First-principles data

- Ti₂CN in P3̄m1, no. 164: r2SCAN meta-GGA formation energy from the elements -1.51 eV per atom
- Pb5S2Se3 in I4/mmm: vdW-DF2 formation energy from the elements -0.68 eV per atom